Calculated properties

Task: estimate the HSE06 result for substitutional Sn on the Pb site (Sn_Pb) in orthorhombic Rb2PbTe2 (Ibam) (substitution level 1/6).
Answer: length of lattice vector a 8.434 Å, lattice parameter b 14.72 Å, c-axis length 7.676 Å, average bond length at the dopant site (4 nearest neighbors) 3.104 Å and relative variation of the volume per atom -0.267 %

Q: What does r²SCAN give for substitutional Ag on the Al site (Ag_Al) in cubic NbRu2Al (Fm-3m) (25% Ag doping)?
A: The length of lattice vector a is 6.182 Å, the average bond length at the dopant site (8 nearest neighbors) is 2.733 Å and the relative variation of the volume per atom is 1.357 %.

Q: What does rev-vdW-DF2 give for trigonal Sn2TiSe6 (P-31m)?
A: The length of lattice vector a is 6.623 Å, the c-axis length is 5.914 Å, the volumetric mass density is 5.610 g cm⁻³, the average distance from each atom to its closest neighbor is 2.628 Å and the mean separation ⟨d⟩ between selenium and its 3 closest neighbors is 2.697 Å.

Q: What does r²SCAN give for Pb substituting for Cu in Cu3Sn (P63/mmc) (1 in 18)?
A: The length of lattice vector a is 5.705 Å, the c-axis length is 4.271 Å, the average bond length at the dopant site (12 nearest neighbors) is 2.926 Å and the relative variation of the volume per atom is 6.804 %.

Q: What does r²SCAN give for substitutional Fe on the Al site (Fe_Al) (next to 8 Al, 2 Nb and 2 Ta) in orthorhombic TaNbMoAl9 (Fmm2) (substitution level 1/27)?
A: The length of lattice vector a is 5.377 Å, the lattice parameter b is 8.494 Å, the c-axis length is 16.12 Å, the average bond length at the dopant site (12 nearest neighbors) is 2.758 Å and the relative variation of the volume per atom is -0.510 %.

Task: estimate the r²SCAN result for cubic PdSe2 (Pa-3).
Answer: length of lattice vector a 6.237 Å, volumetric mass density 7.239 g cm⁻³, average distance from each atom to its closest neighbor 2.465 Å and mean separation ⟨d⟩ between palladium and its 6 closest neighbors 2.617 Å
In experiments on PdSe2 (distorted pyrite-type orthorhombic, Pbca), the density is 6.77 g/cm³.

Q: What does GGA-PBEsol give for substitutional Mo on the La site (Mo_La) in fergusonite LaNbO4 (substitution level 1/4)?
A: The length of lattice vector a is 7.767 Å, the lattice parameter b is 11.45 Å, the c-axis length is 5.373 Å, the average bond length at the dopant site (8 nearest neighbors) is 2.369 Å and the relative variation of the volume per atom is -4.352 %.

Task: estimate the HSE06 result for substitutional S on the O site (S_O) (site 1 of 2) in rhombohedral Y3ScO6 (R-3) (4.17% S doping).
Answer: length of lattice vector a 9.534 Å, c-axis length 10.96 Å, average bond length at the dopant site (4 nearest neighbors) 2.537 Å and relative variation of the volume per atom 2.468 %